DFT results

- PbSnO2, nanosheet, +1.5% uniaxial strain along the shortest lattice vector: LDA (remark: doubtful) VBM depth below vacuum 5.73 eV
- ZrS2, nanosheet: LDA VBM depth below vacuum 6.45 eV
- Cd2ZnCl6, nanosheet, biaxial in-plane strain ε = +3.6%: WC VBM depth below vacuum 8.08 eV
- InGaSe2, sheet: r2SCAN (remark: doubtful) VBM depth below vacuum 6.27 eV
- Hf2ZrTi2S10, nanosheet, +1% in-plane uniaxial strain perpendicular to the shortest lattice vector: PBEsol VBM depth below vacuum 6.08 eV
- PbBi2Se4, nanosheet, uniaxially strained in-plane by +3%, normal to a shortest lattice vector, remaining dimensions unchanged: WC VBM depth below vacuum 6.06 eV
- WSe2, nanosheet, biaxial in-plane strain ε = +0.5%: HSE03 VBM depth below vacuum 5.44 eV
- Sn2Ge2SSe3, nanosheet, biaxial in-plane strain ε = -0.5%: rev-vdW-DF2 (remark: doubtful) VBM depth below vacuum 4.21 eV
- InI, nanosheet: HSE06@PBE VBM depth below vacuum 5.28 eV
- GeSe, sheet, -1% biaxial strain in its plane: PW91 VBM depth below vacuum 4.61 eV
- PbSe, nanosheet, biaxial in-plane strain ε = +2.4%: LAK VBM depth below vacuum 4.78 eV
- Cu2WS4, nanosheet: PBEsol VBM depth below vacuum 5.70 eV
- WMoSe4, sheet: PBE VBM depth below vacuum 5.21 eV
- SnGeSeTe, nanosheet, +0.8% uniaxial strain along the shortest lattice vector: rSCAN (remark: doubtful) VBM depth below vacuum 4.01 eV
- WTiMoS6, nanosheet, -1% in-plane uniaxial strain perpendicular to the shortest lattice vector: optB86b-vdW VBM depth below vacuum 6.27 eV
- ordered MoSe0.5S1.5, nanosheet, biaxial in-plane strain ε = +0.8%: HSE06@PBE VBM depth below vacuum 5.89 eV
- Sc2Te3, nanosheet: HSE06 VBM depth below vacuum 5.62 eV
- Sb2S3, sheet: HSE06@PBE VBM depth below vacuum 5.60 eV
- ordered In0.75Ga0.25Te, nanosheet, biaxial in-plane strain ε = -3%: PBE (remark: doubtful) VBM depth below vacuum 5.30 eV
- ordered W0.5Mo0.5S2, nanosheet: HSE03 VBM depth below vacuum 6.10 eV
- SnSb2S2Te2, nanosheet, biaxial in-plane strain ε = -1%: PBEsol (remark: doubtful) VBM depth below vacuum 4.50 eV
- In2SeS, sheet: r2SCAN (remark: doubtful) VBM depth below vacuum 6.48 eV
- BiSbSe2Te, nanosheet: PBE VBM depth below vacuum 5.66 eV
- SnSc2Se4, nanosheet: r2SCAN+rVV10 (remark: doubtful) VBM depth below vacuum 5.57 eV
- BiAsSe2Te, nanosheet, biaxial in-plane strain ε = +1%: LDA (remark: doubtful) VBM depth below vacuum 6.16 eV
- CdF2, nanosheet: HSE06@PBE VBM depth below vacuum 10.34 eV
- PbTiCl3I3, nanosheet: r2SCAN+rVV10 VBM depth below vacuum 6.65 eV
- ordered GeS0.5Se0.5, nanosheet, biaxial in-plane strain ε = +1.5%: HSE06 VBM depth below vacuum 4.81 eV
- WTe2, nanosheet: PBE VBM depth below vacuum 4.62 eV
- ordered W0.5Mo0.5O3, nanosheet: HSE06 (remark: doubtful) VBM depth below vacuum 9.30 eV
- TiSSe, nanosheet, at the lattice parameters of HfSSe: PBE VBM depth below vacuum 5.72 eV
- GaTe, sheet: PBEsol VBM depth below vacuum 5.35 eV